DFT results

Q: What does r2SCAN give for Cr2 O6 Rh1 (P4$_2$/mnm)?
A: The shear modulus is 114 GPa and the Young's modulus E is 297 GPa.

Task: estimate the r2SCAN+rVV10 result for Hg9 K7 Mo1 S20 Tl3 (C2).
Answer: ΔH$_f$ -0.6 eV/atom

Task: estimate the PBEsol result for Ca12 H4 O20 Si3 (P$\bar{4}$2$_1$c).
Answer: ΔH$_f$ -2.8 eV/atom

Experimentally, V2O3 (C2/c) has an optical gap of 0.66 eV (monoclinic, low-temperature insulating phase). Experimentally, V2O3 (corundum, R-3c) has a density of 4.843 g/cm³.
Q: What does HSE06 give for monoclinic vanadium trioxide?
A: The calculated E$_g$^dir is 2.15 eV, the theoretical density is 4.95 g cm⁻³ and the E$_{compound}$ − E$_{competing}$ phases is 7 meV/atom.

Q: What does r2SCAN give for LaY3Hf2Ta2N10 (P1)?
A: The magnetic moment per atom is 0.0 μB per atom.

Task: estimate the r2SCAN result for the (001) surface of C2 N5 Ti8 (P4$_1$2$_1$2).
Answer: workfunction 3.1 eV

Q: What does r2SCAN give for Ga1 In1 Pd1 (F$\bar{4}$3m)?
A: The shear modulus is 22 GPa and the Young's modulus E is 61 GPa.

In the lab, SiC (F-43m) shows a band gap of 2.2 eV (β (cubic, diamond-type)).
Task: estimate the r2SCAN result for 3C-carborundum.
Answer: calculated band gap 1.7 eV